Computed values

PtAuSn6 (R-3) was studied in HSE06, where its heat of formation equals -0.13 eV per atom.